{"formula": "ordered Sc0.4In0.6N", "sg": "R3m", "xc": "optPBE-vdW", "remark": "doubtful: it includes the strain energy of another functional's geometry", "E_f [eV per atom]": -0.68}